Simulation summary

monoclinic Sc5Zr4N10 in C2/m, (2 0 -1) facet, N-terminated, with Sc3Zr2N3 beneath by DFT-r2SCAN → work function 2.73 eV
V7S8 in P-1, (100) surface, ending in 2 S over 4 V, 2 S, 2 S and 2 V by DFT-r2SCAN → work function 4.58 eV
orthorhombic SrMg2MnN4 in Pmn21, (1 0 0) facet, terminated by a half layer of N, with SrMnN2 beneath by DFT-r2SCAN → work function 3.67 eV
orthorhombic LaFeSi2 in Cmcm, (1 0 0) facet, LaFeSi2-terminated, with LaFeSi2 beneath by DFT-r2SCAN → work function 3.62 eV
Fe3Si in Fm-3m, (111) surface, ending in half a plane of Fe over Si by DFT-r2SCAN → work function 4.17 eV
monoclinic FeNi2 in C2/m, (0 0 1) facet, terminated by a half layer of Ni, with Fe beneath by DFT-r2SCAN → work function 4.17 eV
monoclinic Zr2CoP in P21/m, (0 0 1) facet, Zr-terminated, with P beneath by DFT-r2SCAN → work function 2.48 eV
Cu3SiO4 in I-42m, (111) surface, ending in O over CuSi by DFT-r2SCAN → work function 5.27 eV